DFT results

aqueous-phase [CuF(OH)(H<sub>2</sub>O)<sub>3</sub>], square pyramidal, doublet | B3LYP-D4/C-PCM with no outer waters | interatomic distance between bonded copper and fluorine atoms: 1.891 angstrom | Cu–OH bond length: 1.888 angstrom | distance from Cu to the nearest coordinated water oxygen: 2.096 angstrom | maximum Cu–O distance to coordinated water: 2.348 angstrom